Calculated properties

r2SCAN-D4//ωB97X-D3(BJ) run on the gas-phase dissociative electron attachment e⁻ + Sb(NHMe)3 → Sb(NHMe)2 + NHMe⁻ (remark: not checked against measurements) finished: thermodynamic threshold (T = 0 K) = 2.13 eV
PBE0-D3(BJ)//ωB97X-D3(BJ) run on gas-phase dissociative ionization e⁻ + Pt(CO)3(NMe3) → Pt(CO)3 + NMe3⁺ + 2 e⁻ (remark: not checked against measurements) finished: thermodynamic threshold (T = 0 K) = 7.98 eV
PBE0-D3(BJ)//ωB97X-D3(BJ) run on gas-phase ion-pair formation e⁻ + Rh(iPr-amd)(C2H4) → Rh(iPr-amd)⁻ + C2H4⁺ + e⁻, iPr-amd: N,N'-diisopropylacetamidinato (remark: not checked against measurements; a ground state's spin is unsure) finished: thermodynamic threshold (T = 0 K) = 11.77 eV
r2SCAN-D4//ωB97X-D3(BJ) run on the gas-phase dissociative ionization e⁻ + Pd(OH)(dmap) → Pd(dmap) + OH⁺ + 2 e⁻, dmap: 1-dimethylamino-2-propoxo (remark: not checked against measurements) finished: thermodynamic threshold (T = 0 K) = 16.09 eV
ωB97M-V//ωB97X-D3(BJ) run on gas-phase dissociative ionization e⁻ + LaH(iPr)2 → LaH(iPr)⁺ + iPr + 2 e⁻ (remark: not checked against measurements) finished: thermodynamic threshold (T = 0 K) = 7.45 eV
r2SCAN-D4//ωB97X-D3(BJ) run on gas-phase dissociative ionization e⁻ + Ru(NMe2)2 → Ru(NMe2) + NMe2⁺ (rearranged) + 2 e⁻ (remark: not checked against measurements) finished: thermodynamic threshold (T = 0 K) = 8.91 eV
PBE0-D3(BJ)//ωB97X-D3(BJ) run on the gas-phase dissociative electron attachment e⁻ + YCp2H → YCp2⁻ + H (remark: not checked against measurements) finished: thermodynamic threshold (T = 0 K) = 2.66 eV
ωB97M-V//ωB97X-D3(BJ) run on the gas-phase ion-pair formation e⁻ + CoCl2(thf) → CoCl2⁻ + THF⁺ + e⁻, thf: tetrahydrofuran (remark: not checked against measurements) finished: thermodynamic threshold (T = 0 K) = 7.70 eV
PBE0-D3(BJ)//ωB97X-D3(BJ) run on the gas-phase dissociative ionization e⁻ + Mg(NEtMe)2 → Mg(NEtMe)⁺ (rearranged) + NEtMe + 2 e⁻ (remark: not checked against measurements) finished: thermodynamic threshold (T = 0 K) = 9.48 eV
CCSD(T)//ωB97X-D3(BJ) run on gas-phase dissociative electron attachment e⁻ + VCp(OH) → V(OH) + Cp⁻ (remark: not checked against measurements) finished: thermodynamic threshold (T = 0 K) = 3.09 eV
ωB97M-V//ωB97X-D3(BJ) run on the gas-phase ion-pair formation e⁻ + Co(vtms)(CO)2(NO) → Co(vtms)(CO)2⁺ + NO⁻ + e⁻, vtms: vinyltrimethylsilane (remark: not checked against measurements; far from the other functionals; spin-contaminated) finished: thermodynamic threshold (T = 0 K) = 7.41 eV
CCSD(T)//ωB97X-D3(BJ) run on gas-phase dissociative electron attachment e⁻ + ZnCl2(NHMe2) → ZnCl2⁻ + HNMe2 (remark: not checked against measurements) finished: thermodynamic threshold (T = 0 K) = 0.15 eV
r2SCAN-D4//ωB97X-D3(BJ) run on gas-phase dissociative ionization e⁻ + P(SMe)3 → P(SMe)2 + SMe⁺ (rearranged) + 2 e⁻ (remark: not checked against measurements) finished: thermodynamic threshold (T = 0 K) = 10.45 eV
ωB97M-V//ωB97X-D3(BJ) run on gas-phase dissociative ionization e⁻ + MgCp(CF3) → MgCp⁺ + CF3 + 2 e⁻ (remark: not checked against measurements) finished: thermodynamic threshold (T = 0 K) = 9.57 eV
CCSD(T)//ωB97X-D3(BJ) run on the gas-phase dissociative ionization e⁻ + SeMe(tBu) → Se(tBu) + CH3⁺ + 2 e⁻ (remark: not checked against measurements) finished: thermodynamic threshold (T = 0 K) = 12.46 eV
CCSD(T)//ωB97X-D3(BJ) run on gas-phase dissociative ionization e⁻ + SbH2(OSiMe3) → SbH2 + OSiMe3⁺ (rearranged) + 2 e⁻ (remark: not checked against measurements) finished: thermodynamic threshold (T = 0 K) = 9.52 eV
CCSD(T)//ωB97X-D3(BJ) run on gas-phase dissociative electron attachment e⁻ + SnMe3(iPr) → SnMe3⁻ + iPr (remark: not checked against measurements) finished: thermodynamic threshold (T = 0 K) = 1.11 eV
ωB97M-V//ωB97X-D3(BJ) run on gas-phase dissociative ionization e⁻ + Co(vtms)(CO)2(NO) → Co(vtms)(CO)2⁺ + NO + 2 e⁻, vtms: vinyltrimethylsilane (remark: not checked against measurements; far from the other functionals; spin-contaminated) finished: thermodynamic threshold (T = 0 K) = 7.52 eV
B2GP-PLYP-D3(BJ)//ωB97X-D3(BJ) run on gas-phase dissociative ionization e⁻ + Hf(CF3)(NMe2)3 → Hf(NMe2)3⁺ + CF3 + 2 e⁻ (remark: not checked against measurements) finished: thermodynamic threshold (T = 0 K) = 8.95 eV
ωB97M-V//ωB97X-D3(BJ) run on gas-phase dissociative electron attachment e⁻ + AsMe2(OtBu) → AsMe(OtBu)⁻ + CH3 (remark: not checked against measurements) finished: thermodynamic threshold (T = 0 K) = 1.94 eV
B2GP-PLYP-D3(BJ)//ωB97X-D3(BJ) run on gas-phase dissociative electron attachment e⁻ + CrO2(OEt)2 → CrO(OEt)2⁻ + O (remark: not checked against measurements; the double hybrid and the other functionals disagree) finished: thermodynamic threshold (T = 0 K) = 4.88 eV
CCSD(T)//ωB97X-D3(BJ) run on gas-phase ion-pair formation e⁻ + Sb(NMe2)3 → Sb(NMe2)2⁻ + NMe2⁺ (rearranged) + e⁻ (remark: not checked against measurements) finished: thermodynamic threshold (T = 0 K) = 7.01 eV
CCSD(T)//ωB97X-D3(BJ) run on gas-phase dissociative electron attachment e⁻ + SiCl3(OiPr) → SiCl3 + OiPr⁻ (remark: not checked against measurements) finished: thermodynamic threshold (T = 0 K) = 3.41 eV
CCSD(T)//ωB97X-D3(BJ) run on gas-phase dissociative electron attachment e⁻ + Nb(NtBu)(OH) → Nb(OH) + NtBu⁻ (remark: not checked against measurements; a ground state's spin is unsure) finished: thermodynamic threshold (T = 0 K) = 5.32 eV
CCSD(T)//ωB97X-D3(BJ) run on gas-phase dissociative ionization e⁻ + InMe(Me-amd) → InMe⁺ + Me-amd + 2 e⁻, Me-amd: N,N'-dimethylacetamidinato (remark: not checked against measurements) finished: thermodynamic threshold (T = 0 K) = 9.40 eV
PBE0-D3(BJ)//ωB97X-D3(BJ) run on gas-phase dissociative ionization e⁻ + Y(NEtMe)2(OH) → Y(NEtMe)(OH)⁺ (rearranged) + NEtMe + 2 e⁻ (remark: not checked against measurements) finished: thermodynamic threshold (T = 0 K) = 8.50 eV
PBE0-D3(BJ)//ωB97X-D3(BJ) run on gas-phase dissociative ionization e⁻ + NbF4(NEtMe) → NbF3(NEtMe) + F⁺ + 2 e⁻ (remark: not checked against measurements) finished: thermodynamic threshold (T = 0 K) = 22.57 eV
PBE0-D3(BJ)//ωB97X-D3(BJ) run on gas-phase dissociative ionization e⁻ + Mn(EtCp)(OH) → Mn(OH)⁺ + EtCp + 2 e⁻ (remark: not checked against measurements) finished: thermodynamic threshold (T = 0 K) = 10.58 eV
CCSD(T)//ωB97X-D3(BJ) run on gas-phase dissociative ionization e⁻ + Sb(SiMe3)Cl2 → Sb(SiMe3)Cl⁺ (rearranged) + Cl + 2 e⁻ (remark: not checked against measurements) finished: thermodynamic threshold (T = 0 K) = 10.60 eV
r2SCAN-D4//ωB97X-D3(BJ) run on gas-phase dissociative electron attachment e⁻ + Zr(OMe)4(NHMe2) → Zr(OMe)4⁻ + HNMe2 (remark: not checked against measurements) finished: thermodynamic threshold (T = 0 K) = 1.05 eV
PBE0-D3(BJ)//ωB97X-D3(BJ) run on gas-phase dissociative electron attachment e⁻ + YCp2(SiH3) → YCp2⁻ + SiH3 (remark: not checked against measurements) finished: thermodynamic threshold (T = 0 K) = 2.39 eV
ωB97M-V//ωB97X-D3(BJ) run on gas-phase channel e⁻ + MoCl₅·C4H8O → MoCl₅⁺ + C4H8O + 2 e⁻, thf: tetrahydrofuran (remark: not checked against measurements; far from the other functionals) finished: thermodynamic threshold (T = 0 K) = 10.35 eV